DFT results

Calculations on $\mathrm{Si_{Al}}$ in wurtzite AlAs (substituted fraction x = 1/24) with r2SCAN (remark: doubtful: it includes the strain energy of another functional's geometry) yield a substitution energy of 2.4 eV. Calculations on $\mathrm{Bi_{Si}}$ in zinc-blende SiGe (substituted fraction x = 1/27) with r2SCAN yield a substitution energy of 1.7 eV. Calculations on $\mathrm{Te_{Se}}$ (next to 3 Hf) in hafnium tin selenide HfSnSe$_4$ (space group P$\bar{3}$m1, No. 164) (substituted fraction x = 1/16) with WC (remark: doubtful: it includes the strain energy of another functional's geometry) yield a substitution energy of 0.8 eV. Calculations on As substituting for Si (site 4 of 5) in CGeSi14 (space group P-42m) (1 in 28) with WC (remark: doubtful: it includes the strain energy of another functional's geometry) yield a substitution energy of 0.5 eV. With PBE, we obtain for Al substituting for Si (site 3 of 3) in HfSiC2 (space group P3m1) (1 in 9) (remark: doubtful: it includes the strain energy of another functional's geometry) a substitution energy of 1.0 eV. Calculations on $\mathrm{Se_{P}}$ in In$_4$PAs$_2$Sb (space group P3m1, No. 156) (substituted fraction x = 1/4) with r2SCAN (remark: doubtful) yield a substitution energy of -0.1 eV. With MACE-MPA-0 (machine-learned potential), we obtain for Ni substituting for Co in Co (space group Fm-3m) (1 in 27) a substitution energy of 0.0 eV. With PET-OMat-S (machine-learned potential), we obtain for $\mathrm{In_{Ge}}$ (site 1 of 6) in Ge$_6$STe$_5$ (space group P1, No. 1) (substituted fraction x = 1/12) (remark: doubtful) a substitution energy of -0.2 eV.